DFT results

| formula | space group | system | method | remark | maximum local magnetic moment (RPBE) [μ_B] |
|---|---|---|---|---|---|
| Pm2YSi2 | P4/mbm | compare: mixture | RPBE | 4f moments left out | 0.00 |